{"compound": "Rb2LiIrH6", "space_group": "P-3m1", "method": "GGA-PBEsol", "elastic stiffness c33 [GPa]": 63.94, "elastic stiffness c44 [GPa]": 4.30, "Voigt-Reuss-Hill Poisson ratio ν_VRH": 0.250}
{"compound": "Ge4SSe3", "space_group": "Pm", "system": "chlorine substituting for sulfur (Cl_S) (site 1 of 2), substituted fraction x = 1/4", "method": "DFT-LDA", "remark": "doubtful: it includes the strain energy of another functional's geometry", "energy of substitution [eV]": 0.08}
{"compound": "La2Pt3PdSn2", "space_group": "P3m1", "system": "(11-20) surface, 9.2 Å film", "method": "HSE", "density of states within about 0.2 eV of the Fermi energy [states/eV per atom]": 0.458}
{"compound": "YScGa", "system": "(100) film, about 8 Å thick, orientation given in the ordered crystal's axes, with aluminum in place of the outermost gallium", "method": "GGA-PBEsol", "theoretical band gap [eV]": 0.00}
{"compound": "Rb4GaI5(100) surface", "space_group": "I4", "system": "d_slab = 22.5 Å", "method": "WC", "remark": "doubtful: it includes the strain energy of another functional's geometry", "E_surf [J/m^2]": 0.13}
{"compound": "CuZn2GaSe4", "space_group": "R3m", "system": "neutral Zn vacancy (site 1 of 2), 32-atom cell", "method": "GGA-PBEsol", "remark": "doubtful: the average over energy may be far from the value at the Fermi level itself, and can even change the other way", "density of states within about 0.4 eV of the Fermi energy [states/eV per atom]": 0.233}
{"compound": "Ti2MnPt2PdAl2", "space_group": "P-4m2", "system": "neutral Pt vacancy (next to 4 Al, 4 Mn and 4 Ti), 32-atom cell, from the pure elements", "method": "rev-vdW-DF2", "remark": "doubtful: it includes the strain energy of another functional's geometry", "energy of formation [eV]": 2.72}
{"compound": "Ga2AlN3", "space_group": "P-4m2", "system": "neutral gallium-site vacancy (V_Ga) (site 3 of 3), 48 atoms per supercell, pure elements as reference", "method": "GGA-PBEsol", "energy of formation [eV]": 7.56}
{"compound": "scheelite-type LuVO4", "space_group": "I41/a", "method": "r²SCAN", "formation energy [eV/atom]": -3.26}
{"compound": "V2CrS6", "space_group": "P-1", "system": "indium substituting for chromium (In_Cr), substituted fraction x = 1/4", "method": "r2SCAN+D3(BJ)", "density of states within about 0.4 eV of the Fermi energy [states/eV per atom]": 0.267, "spin polarization near the Fermi level [%]": 69.77, "net μ_spin per cell [μ_B]": 13, "maximum local spin moment [μ_B]": 2.629}
{"compound": "NaCN4H3O", "space_group": "Pmma", "system": "sheet, 2 ML", "method": "MS1", "remark": "doubtful", "hole effective mass (harmonic mean over directions) [m_0]": 2.252}
{"compound": "Pt3Al", "space_group": "P4/mbm", "method": "rev-vdW-DF2", "density of states within about 0.4 eV of the Fermi energy [states/eV per atom]": 0.538}